RPBE//rev-vdW-DF2 predicts that the Si(CH3)3(OC(CH3)(CHC(CH3)(O))) adsorbate on the (0001) surface of cobalt (remark: the same calculation in rev-vdW-DF2 missed its lab check) has an adsorption energy (negative if bound) of 0.74 eV and a formation energy (against CH4(g), H2O(g), SiH4(g) and H2(g)) of 7.82 eV.
ωB97M-V//r²SCAN+rVV10 predicts that EtCOOH adsorbed on α-quartz SiO2(0001) with 9.7 geminal silanols per nm² (adsorbed as the whole molecule, 0.70 per square nanometre) (remark: the same calculation in r2SCAN+rVV10 missed its lab check) has an adsorption energy (negative if bound) of -0.70 eV.
rev-vdW-DF2 gives HCOOH* on Cl-precovered Mo(110), 8.9 Cl nm⁻² (surface cell area 1.12 nm²) (remark: this method missed its lab check on clean surfaces) an adsorption energy (negative if bound) of -0.24 eV.
ωB97M-V//r²SCAN+rVV10 gives pyridine adsorbed on bare bixbyite Y2O3(111) (adsorbed as the whole molecule, 0.52 per square nanometre) an adsorption energy (negative if bound) of -1.49 eV.